DFT results

Ni (nickel) (Fm-3m, #225), unsupported Ø 0.99 nm nanowire with [110] axial orientation, made, 18 atoms per repeat
functional: r2SCAN on rescaled PBEsol geometries
remark: not checked against measurements
energy per atom relative to the bulk crystal at 0 K: 0.654 eV/atom
energy relative to bulk, normalised to the nominal surface area (T = 0 K): 2.46 J m⁻²

Re (rhenium) (P63/mmc, #194), unsupported Ø 0.74 nm nanowire with [2-1-10] axial orientation, made, 8 atoms per repeat
functional: PBEsol on rescaled r2SCAN geometries
remark: not checked against measurements; partly reconstructed from the ideal cut
energy per atom relative to the bulk crystal at 0 K: 1.866 eV/atom
energy relative to bulk, normalised to the nominal surface area (T = 0 K): 3.77 J m⁻²

Nb3Al (triniobium aluminide) (Pm-3n, #223), free-standing (100) slab, 1.5 nm thick,, 11 atomic layers, both faces Al/Nb-terminated
functional: DFT-r2SCAN
remark: not checked against measurements; magnetic here, unlike the bulk, perhaps spuriously
energy per atom relative to the bulk crystal at 0 K (excess atoms referenced to Al metal): 0.288 eV/atom
excess energy per unit nominal surface area at 0 K with metallic aluminum as the reference for surplus atoms: 1.96 J m⁻²

Co (cobalt) (Fm-3m, #225), unsupported Ø 1 nm nanowire with [100] axial orientation, made, 26 atoms per repeat
functional: r2SCAN on rescaled PBEsol geometries
remark: not checked against measurements
energy per atom relative to the bulk crystal at 0 K: 0.751 eV/atom
energy relative to bulk, normalised to the nominal surface area (T = 0 K): 2.80 J m⁻²

Pt2Si (diplatinum silicide) (I4/mmm, #139), free-standing (001) slab, 3.08 nm thick,, 21 atomic layers, both faces Si-terminated
functional: PBEsol on rescaled r2SCAN geometries
remark: not checked against measurements
per-atom excess energy E_exc vs. bulk (0 K, extra atoms vs. diamond Si): 0.069 eV/atom
excess energy per unit nominal surface area at 0 K with diamond-structure silicon as the reference for surplus atoms: 1.11 J m⁻²

TaC (tantalum carbide) (Fm-3m, #225), free-standing (100) slab, 1.79 nm thick,, 8 atomic layers
functional: RPBE on rescaled r2SCAN geometries
remark: not checked against measurements
energy per atom relative to the bulk crystal at 0 K: 0.106 eV/atom
energy relative to bulk, normalised to the nominal surface area (T = 0 K): 1.34 J m⁻²

Ta2Si (ditantalum silicide) (I4/mcm, #140), free-standing (101) slab, 0.39 nm thick,, 6 atomic layers, both faces Ta-terminated and cut 0.34 Å above the next Si layer
functional: PBEsol on rescaled r2SCAN geometries
remark: not checked against measurements
energy per atom relative to the bulk crystal at 0 K: 1.371 eV/atom
energy relative to bulk, normalised to the nominal surface area (T = 0 K): 2.70 J m⁻²

OsAl (Pm-3m, #221), free-standing (100) slab, 1.95 nm thick,, 13 atomic layers, both faces Al-terminated
functional: PBEsol on rescaled r2SCAN geometries
remark: not checked against measurements
energy per atom relative to the bulk crystal at 0 K (excess atoms referenced to Al metal): 0.093 eV/atom
excess energy per unit nominal surface area at 0 K with metallic aluminum as the reference for surplus atoms: 1.08 J m⁻²

Os2Al3 (I4/mmm, #139), free-standing (101) slab, 1.88 nm thick,, 31 atomic layers, both faces Al-terminated and cut 0.59 Å above the next Al layer
functional: RPBE on rescaled r2SCAN geometries
remark: not checked against measurements
energy per atom relative to the bulk crystal at 0 K (excess atoms referenced to Al metal): 0.146 eV/atom
excess energy per unit nominal surface area at 0 K with metallic aluminum as the reference for surplus atoms: 1.57 J m⁻²

TaP (tantalum phosphide) (I41md, #109), unsupported Ø 1.7 nm nanowire with [100] axial orientation, made, 48 atoms per repeat, as Ta24P24
functional: PBEsol on rescaled r2SCAN geometries
remark: not checked against measurements
energy per atom relative to the bulk crystal at 0 K: 0.603 eV/atom
energy relative to bulk, normalised to the nominal surface area (T = 0 K): 2.64 J m⁻²

AuAl2 (purple plague) (Fm-3m, #225), unsupported Ø 1.07 nm nanowire with [110] axial orientation, made, 21 atoms per repeat, as Al14Au7
functional: PBEsol on rescaled r2SCAN geometries
remark: not checked against measurements; partly reconstructed from the ideal cut
energy per atom relative to the bulk crystal at 0 K: 0.615 eV/atom
energy relative to bulk, normalised to the nominal surface area (T = 0 K): 1.46 J m⁻²

TaN (tantalum nitride) (Fm-3m, #225), free-standing (110) slab, 0.78 nm thick,, 5 atomic layers
functional: RPBE on rescaled r2SCAN geometries
remark: not checked against measurements
energy per atom relative to the bulk crystal at 0 K: 0.284 eV/atom
energy relative to bulk, normalised to the nominal surface area (T = 0 K): 1.64 J m⁻²

HfN (hafnium nitride) (Fm-3m, #225), unsupported Ø 1.02 nm nanowire with [100] axial orientation, made, 32 atoms per repeat, as Hf16N16
functional: PBEsol on rescaled r2SCAN geometries
remark: not checked against measurements
energy per atom relative to the bulk crystal at 0 K: 0.608 eV/atom
energy relative to bulk, normalised to the nominal surface area (T = 0 K): 2.18 J m⁻²

ZrSi2 (Cmcm), free-standing 0.84 nm thick (110) film, 14 atomic layers, both faces Si-terminated and cut 0.37 Å above the next Si layer
functional: PBEsol on rescaled r2SCAN geometries
remark: not checked against measurements
per-atom excess energy E_exc vs. bulk (0 K, extra atoms vs. diamond Si): 0.448 eV/atom
excess energy per unit nominal surface area at 0 K with diamond-structure silicon as the reference for surplus atoms: 1.82 J m⁻²

Al3Ir (P63/mmc, #194), unsupported Ø 0.82 nm nanowire with [0001] axial orientation, made, 27 atoms per repeat, as Al20Ir7
functional: DFT-r2SCAN
remark: not checked against measurements; partly reconstructed from the ideal cut
energy per atom relative to the bulk crystal at 0 K (excess atoms referenced to Ir metal): 0.760 eV/atom
excess energy per unit nominal surface area at 0 K with metallic iridium as the reference for surplus atoms: 1.64 J m⁻²

TaSi2 (tantalum disilicide) (P6222, #180), free-standing (0001) slab, 1.75 nm thick,, 8 atomic layers
functional: DFT-r2SCAN
remark: not checked against measurements
energy per atom relative to the bulk crystal at 0 K: 0.257 eV/atom
energy relative to bulk, normalised to the nominal surface area (T = 0 K): 2.49 J m⁻²

Pd2Al3 (P-3m1, #164), unsupported Ø 0.63 nm nanowire with [0001] axial orientation, made, 10 atoms per repeat, as Al6Pd4
functional: DFT-r2SCAN
remark: not checked against measurements
energy per atom relative to the bulk crystal at 0 K: 1.072 eV/atom
energy relative to bulk, normalised to the nominal surface area (T = 0 K): 1.69 J m⁻²